## third intermediate in the aqueous cleavage of the Si-P bond of SiF3-PH2 (a cluster model of phosphorus-doped silicon) by HF2⁻, 3 further explicit waters, etchant at 1 mol/L, associative path; at this point: adduct
ωB97M-V/SMD//B3LYP-D4 results
Wiberg index of the scissile Si–P bond to the leaving group: 0.42
IAO-derived charge of the silicon center: 1.94 e
leaving P atom charge (IAO): 0.23 e